Q: What does rSCAN give for Sn2HgSeTe2 [P-3m1]?
A: The density of states within about 0.2 eV of the Fermi level is 0.279 states/eV per atom.

Q: What does revTPSS give for WMo [Cmmm] (-4.5% biaxial strain in the (001) plane, other dimensions held)?
A: The density of states within about 0.2 eV of the Fermi level is 0.513 states/eV per atom, the mean Fermi velocity is 8.527 10⁵ m/s, the energy relative to the unstrained cell is 161.6 meV/atom and the mean in-plane stress, positive in tension is -40.90 GPa.